DFT results

Formula & System & Functional & Remark & Outward kinetic energy left to the Au once it has escaped (estimated after a recoil of 4.587 eV) [eV] & Outward kinetic energy left to the Au once it has escaped (estimated after a recoil of 6.109 eV) [eV] \\
\hline
pristine Au(111) & recoil ejection of Au from the surface, kick along the outward normal to the Au atom, which has 9 Au-Au bonds to the surface and is outermost, 0.87 nm² cell at 0 K & r2SCAN molecular dynamics & not checked against measurements & 0.18 & 1.77 \\